DFT results

HfZr3Se8 in P-3m1, +1.6% biaxial strain in the (0001) plane, other dimensions held
functional: PBE+D3(BJ)
strain energy: 5.222 meV/atom
average in-plane stress (tensile positive): 2.079 GPa

Sn₇C in #215, biaxial ε∥ = -1.5%, (001) plane
functional: PET-OMat-S (machine-learned potential)
strain energy: 2.204 meV/atom
average in-plane stress (tensile positive): -0.716 GPa

InGaPAs in R3m, -0.75% biaxial strain in the (0001) plane
functional: PET-MAD-S 1.6 (machine-learned potential)
strain energy: 1.137 meV/atom
average in-plane stress (tensile positive): -1.012 GPa

wurtzite GaN, biaxial ε∥ = +2.4%, (112̄0) plane
functional: PET-MAD-S 1.6+D3(BJ) (machine-learned potential)
strain energy: 15.80 meV/atom
average in-plane stress (tensile positive): 9.141 GPa